DFT results

An O atom (bonded to 2 In and 1 Ga; 3.51 Å from the defect) at interstitial H (charge +1; as a hydroxyl; nearest metals Zn at 2.4 Å, Ga at 2.5 Å, In at 2.6 Å, In at 2.8 Å and In at 2.9 Å) in amorphous InGaZnO_x (In/Ga/Zn molar ratio 4/1/1) was studied in r2SCAN (remark: not checked against measurements; a learned potential made the glass; without the cell's charged background, about 0.2 eV higher per unit of positive charge; with the core hole its sign may differ), where its O 1s binding energy shift without final-state effects, relative to the O average in the defect-free film equals 0.39 eV and its ΔE_B(O 1s, initial state) with respect to the same site in the defect-free cell equals 0.23 eV. An Ir(i) center in monoclinic HfO2 (charge +2, spin 1/2, about Ci symmetry, nucleus: Hf with 7 O at 2.02 to 2.29 Å, 4.73 Å from the atom with the most spin, mean of 2 alike) was studied in HSE06 (remark: hardly checked against measurements for such a metal; the isotropic part lacks core polarization), where its isotropic hyperfine coupling constant of ¹⁷⁷Hf equals 8.63 MHz and its ¹⁷⁷Hf dipolar HFC A_dip (A∥ = A_iso + 2A_dip) equals 1.40 MHz. Si2H6 on Mo(110) at an initial Cp coverage of 2.3 nm⁻² (surface cell area 1.75 nm²) was studied in RPBE//rev-vdW-DF2 (remark: the same calculation in rev-vdW-DF2 missed its lab check on clean surfaces; an adsorbed state may be short-lived; it may split as it lands), where its E_ads (negative if bound) equals 0.34 eV. Within PW6B95-D3(BJ)//ωB97X-D3(BJ), a reaction intermediate of Hf(CH3O)2(CH3)2 + Al(CH3)3 → Hf(CH3O)(CH3)3 + Al(CH3O)(CH3)2 (ligand exchange, gas phase) (total spin 0, having both the existing and the new bonds) (remark: not checked against measurements) is found to have an enthalpy minus the summed enthalpies of the isolated reactants, all at 298 K of -105.7 kJ/mol.